Computed values

At the r2SCAN+rVV10//rev-vdW-DF2 level, Ni(EtCp)2 adsorbed on Al-terminated NiAl(100) (remark: the same calculation in rev-vdW-DF2 missed its lab check) shows an adsorption energy (negative values indicate binding) of -2.14 eV and a ΔEf (vs. Ni(s), CH₄(g), H₂(g)) of 14.49 eV.